Computed values

PBE0-D3(BJ) gives the gas-phase reaction La(OtBu)3 + H2O → La(OH)(OtBu)2 + tBuOH a magnitude of the transition state's imaginary frequency of 784 cm-1, a O-H distance in the transition state (breaking bond) of 1.205 Å, a La-O distance in the transition state (breaking bond) of 2.400 Å, a O-H distance in the transition state (forming bond) of 1.220 Å and a La-O distance in the transition state (forming bond) of 2.462 Å.
PBE0-D3(BJ) gives the gas-phase reaction Al(iPr-amd)I2 → AlHI2 + CH3CH(CH3)NC(CH3)NC(CH3)CH3 (iPr-amd: N,N'-diisopropylacetamidinate) (remark: a bond opens before this saddle, over an unknown barrier) a magnitude of the transition state's imaginary frequency of 361 cm-1, a C-H distance in the transition state (breaking bond) of 1.787 Å, a Al-N distance in the transition state (breaking bond) of 3.016 Å and a Al-H distance in the transition state (forming bond) of 1.615 Å.
PBE0-D3(BJ) predicts that the gas-phase reaction Sc(MeCp)3 → Sc(cyclo[C(CH2)CHCHCHCH])(MeCp) + MeCpH (MeCpH: 1-methylcyclopentadiene) (remark: a bond opens before this saddle, over an unknown barrier) has a magnitude of the transition state's imaginary frequency of 1090 cm-1, a C-H distance in the transition state (breaking bond) of 1.623 Å, a Sc-C distance in the transition state (breaking bond) of 2.607 Å and a C-H distance in the transition state (forming bond) of 1.354 Å.
PBE0-D3(BJ) predicts that the gas-phase reaction ZnMe(OEt) → ZnHMe + MeCHO has a magnitude of the transition state's imaginary frequency of 505 cm-1, a C-H distance in the transition state (breaking bond) of 1.701 Å, a Zn-O distance in the transition state (breaking bond) of 2.068 Å and a Zn-H distance in the transition state (forming bond) of 1.636 Å.
PBE0-D3(BJ) gives the gas-phase reaction Rh(thd)(C2H4)2 + H2 → RhH(C2H4)2 + Hthd (thd: 2,2,6,6-tetramethyl-3,5-heptanedionato) a magnitude of the transition state's imaginary frequency of 524 cm-1, a H-H distance in the transition state (breaking bond) of 0.914 Å, a Rh-O distance in the transition state (breaking bond) of 2.930 Å, a O-H distance in the transition state (forming bond) of 1.414 Å and a Rh-H distance in the transition state (forming bond) of 1.727 Å.
PBE0-D3(BJ) gives the gas-phase reaction B(NEt2)3 → B(NHEt)(NEt2)2 + C2H4 a magnitude of the transition state's imaginary frequency of 393 cm-1, a C-H distance in the transition state (breaking bond) of 1.848 Å, a N-C distance in the transition state (breaking bond) of 1.592 Å and a N-H distance in the transition state (forming bond) of 1.088 Å.
PBE0-D3(BJ) gives the gas-phase reaction SiMe3Cl + H2O → SiMe2Cl(OH) + CH4 a magnitude of the transition state's imaginary frequency of 1100 cm-1, a O-H distance in the transition state (breaking bond) of 1.297 Å, a Si-C distance in the transition state (breaking bond) of 2.190 Å, a C-H distance in the transition state (forming bond) of 1.301 Å and a Si-O distance in the transition state (forming bond) of 1.897 Å.
PBE0-D3(BJ) gives the gas-phase reaction Hf(MeCp)2Me(OMe) + H2O → Hf(MeCp)2(OH)(OMe) + CH4 a magnitude of the transition state's imaginary frequency of 1013 cm-1, a O-H distance in the transition state (breaking bond) of 1.182 Å, a Hf-C distance in the transition state (breaking bond) of 2.501 Å, a C-H distance in the transition state (forming bond) of 1.425 Å and a Hf-O distance in the transition state (forming bond) of 2.325 Å.
PBE0-D3(BJ) predicts that the gas-phase reaction WF4 + H2 → WHF3 + HF has a magnitude of the transition state's imaginary frequency of 920 cm-1, a H-H distance in the transition state (breaking bond) of 1.026 Å, a W-F distance in the transition state (breaking bond) of 2.123 Å, a F-H distance in the transition state (forming bond) of 1.187 Å and a W-H distance in the transition state (forming bond) of 1.798 Å.
PBE0-D3(BJ) gives the gas-phase reaction Rh(EtCp)(CO)2 + H2 → RhH(CO)2 + EtCpH a magnitude of the transition state's imaginary frequency of 1129 cm-1, a H-H distance in the transition state (breaking bond) of 1.085 Å, a Rh-C distance in the transition state (breaking bond) of 2.861 Å, a C-H distance in the transition state (forming bond) of 1.442 Å and a Rh-H distance in the transition state (forming bond) of 1.676 Å.
PBE0-D3(BJ) predicts that the gas-phase reaction Rh(MeCp)(C2H4)2 + H2 → RhH(C2H4)2 + MeCpH has a magnitude of the transition state's imaginary frequency of 1106 cm-1, a H-H distance in the transition state (breaking bond) of 1.170 Å, a Rh-C distance in the transition state (breaking bond) of 2.716 Å, a C-H distance in the transition state (forming bond) of 1.451 Å and a Rh-H distance in the transition state (forming bond) of 1.629 Å.
PBE0-D3(BJ) gives the gas-phase reaction AlH(CH3)Cl → Al(CH2)Cl + H2 a magnitude of the transition state's imaginary frequency of 636 cm-1, a C-H distance in the transition state (breaking bond) of 1.83 Å, a Al-H distance in the transition state (breaking bond) of 1.81 Å and a H-H distance in the transition state (forming bond) of 0.896 Å.
PBE0-D3(BJ) gives the gas-phase reaction Zn(iPr)2 + H2O → Zn(iPr)(OH) + C3H8 a magnitude of the transition state's imaginary frequency of 1352 cm-1, a O-H distance in the transition state (breaking bond) of 1.224 Å, a Zn-C distance in the transition state (breaking bond) of 2.214 Å, a C-H distance in the transition state (forming bond) of 1.452 Å and a Zn-O distance in the transition state (forming bond) of 2.019 Å.
PBE0-D3(BJ) predicts that the gas-phase reaction Si3H8 + NH3 → SiH(SiH3)2(NH2) + H2 has a magnitude of the transition state's imaginary frequency of 1122 cm-1, a N-H distance in the transition state (breaking bond) of 1.165 Å, a Si-H distance in the transition state (breaking bond) of 2.067 Å, a H-H distance in the transition state (forming bond) of 1.221 Å and a Si-N distance in the transition state (forming bond) of 1.873 Å.
PBE0-D3(BJ) gives the gas-phase reaction Ti(C5Me5)H(OMe)2 → Ti(C5Me5)(OMe) + MeOH a magnitude of the transition state's imaginary frequency of 1165 cm-1, a Ti-H distance in the transition state (breaking bond) of 1.866 Å, a Ti-O distance in the transition state (breaking bond) of 1.970 Å and a O-H distance in the transition state (forming bond) of 1.181 Å.
PBE0-D3(BJ) predicts that the gas-phase reaction TiCl3(NHiPr) → TiHCl3 + HN=CMe2 has a magnitude of the transition state's imaginary frequency of 192 cm-1, a C-H distance in the transition state (breaking bond) of 1.969 Å, a Ti-N distance in the transition state (breaking bond) of 2.141 Å and a Ti-H distance in the transition state (forming bond) of 1.697 Å.
PBE0-D3(BJ) predicts that the gas-phase reaction SbH2(nPr) → SbH + C3H8 has a magnitude of the transition state's imaginary frequency of 1163 cm-1, a Sb-H distance in the transition state (breaking bond) of 1.764 Å, a Sb-C distance in the transition state (breaking bond) of 2.446 Å and a C-H distance in the transition state (forming bond) of 1.469 Å.
PBE0-D3(BJ) predicts that the gas-phase reaction ZnH(CF3) → Zn + CHF3 has a magnitude of the transition state's imaginary frequency of 926 cm-1, a Zn-H distance in the transition state (breaking bond) of 1.539 Å, a Zn-C distance in the transition state (breaking bond) of 2.526 Å and a C-H distance in the transition state (forming bond) of 2.178 Å.
PBE0-D3(BJ) gives the gas-phase reaction ZrCl3(NHEt) → ZrCl3(NH2) + C2H4 a magnitude of the transition state's imaginary frequency of 1813 cm-1, a C-H distance in the transition state (breaking bond) of 1.305 Å, a N-C distance in the transition state (breaking bond) of 2.198 Å and a N-H distance in the transition state (forming bond) of 1.496 Å.
PBE0-D3(BJ) gives the gas-phase reaction GaMe2(NEt2) → GaHMe2 + EtN=CHMe a magnitude of the transition state's imaginary frequency of 664 cm-1, a C-H distance in the transition state (breaking bond) of 1.681 Å, a Ga-N distance in the transition state (breaking bond) of 2.066 Å and a Ga-H distance in the transition state (forming bond) of 1.722 Å.
PBE0-D3(BJ) predicts that the gas-phase reaction GeH3(OtBu) → GeH2 + tBuOH has a magnitude of the transition state's imaginary frequency of 1514 cm-1, a Ge-H distance in the transition state (breaking bond) of 1.623 Å, a Ge-O distance in the transition state (breaking bond) of 1.983 Å and a O-H distance in the transition state (forming bond) of 1.367 Å.
PBE0-D3(BJ) gives the gas-phase reaction SiH2I2 + HF → SiH2FI + HI a magnitude of the transition state's imaginary frequency of 217 cm-1, a F-H distance in the transition state (breaking bond) of 1.015 Å, a Si-I distance in the transition state (breaking bond) of 2.785 Å, a I-H distance in the transition state (forming bond) of 2.083 Å and a Si-F distance in the transition state (forming bond) of 1.946 Å.
PBE0-D3(BJ) predicts that the gas-phase reaction Ti(iPr)4 → TiH(iPr)3 + propene has a magnitude of the transition state's imaginary frequency of 69 cm-1, a C-H distance in the transition state (breaking bond) of 2.129 Å, a Ti-C distance in the transition state (breaking bond) of 2.646 Å and a Ti-H distance in the transition state (forming bond) of 1.719 Å.
PBE0-D3(BJ) gives the gas-phase reaction Mo(OMe)6 + H2O → Mo(OH)(OMe)5 + MeOH a magnitude of the transition state's imaginary frequency of 635 cm-1, a O-H distance in the transition state (breaking bond) of 1.166 Å, a Mo-O distance in the transition state (breaking bond) of 2.221 Å, a O-H distance in the transition state (forming bond) of 1.201 Å and a Mo-O distance in the transition state (forming bond) of 2.242 Å.
PBE0-D3(BJ) gives the gas-phase reaction AlEt3 + H2S → AlEt2(SH) + C2H6 a magnitude of the transition state's imaginary frequency of 833 cm-1, a S-H distance in the transition state (breaking bond) of 1.539 Å, a Al-C distance in the transition state (breaking bond) of 2.090 Å, a C-H distance in the transition state (forming bond) of 1.624 Å and a Al-S distance in the transition state (forming bond) of 2.468 Å.
PBE0-D3(BJ) gives the gas-phase reaction Bi(NMe2)3 + NH3 → Bi(NH2)(NMe2)2 + HNMe2 a magnitude of the transition state's imaginary frequency of 943 cm-1, a N-H distance in the transition state (breaking bond) of 1.396 Å, a Bi-N distance in the transition state (breaking bond) of 2.320 Å, a N-H distance in the transition state (forming bond) of 1.197 Å and a Bi-N distance in the transition state (forming bond) of 2.543 Å.
PBE0-D3(BJ) gives the gas-phase reaction SnH3(NHMe) → SnH4 + HN=CH2 a magnitude of the transition state's imaginary frequency of 1006 cm-1, a C-H distance in the transition state (breaking bond) of 1.453 Å, a Sn-N distance in the transition state (breaking bond) of 2.384 Å and a Sn-H distance in the transition state (forming bond) of 1.920 Å.
PBE0-D3(BJ) predicts that the gas-phase reaction Al(CH2CHCH2)I2 → AlI + CH2CHCH2I (remark: a bond opens before this saddle, over an unknown barrier) has a magnitude of the transition state's imaginary frequency of 199 cm-1, a Al-I distance in the transition state (breaking bond) of 3.121 Å, a Al-C distance in the transition state (breaking bond) of 3.443 Å and a C-I distance in the transition state (forming bond) of 2.284 Å.
PBE0-D3(BJ) gives the gas-phase reaction TiBr4 + H2 → TiHBr3 + HBr a magnitude of the transition state's imaginary frequency of 76 cm-1, a H-H distance in the transition state (breaking bond) of 1.406 Å, a Ti-Br distance in the transition state (breaking bond) of 3.277 Å, a Br-H distance in the transition state (forming bond) of 1.479 Å and a Ti-H distance in the transition state (forming bond) of 1.703 Å.
PBE0-D3(BJ) gives the gas-phase reaction Ni(MeCp)2 + HF → Ni(MeCp)F + MeCpH a magnitude of the transition state's imaginary frequency of 771 cm-1, a F-H distance in the transition state (breaking bond) of 1.261 Å, a Ni-C distance in the transition state (breaking bond) of 3.075 Å, a C-H distance in the transition state (forming bond) of 1.298 Å and a Ni-F distance in the transition state (forming bond) of 1.961 Å.
PBE0-D3(BJ) gives the gas-phase reaction Al(N(CH3)2)2(CH3O) → AlH(N(CH3)2)2 + HCHO a magnitude of the transition state's imaginary frequency of 364 cm-1, a C-H distance in the transition state (breaking bond) of 2.197 Å, a Al-O distance in the transition state (breaking bond) of 2.005 Å and a Al-H distance in the transition state (forming bond) of 1.651 Å.
PBE0-D3(BJ) predicts that the gas-phase reaction Ge(NEtMe)2 → GeH(NEtMe) + MeN=CHMe has a magnitude of the transition state's imaginary frequency of 652 cm-1, a C-H distance in the transition state (breaking bond) of 1.771 Å, a Ge-N distance in the transition state (breaking bond) of 2.068 Å and a Ge-H distance in the transition state (forming bond) of 1.698 Å.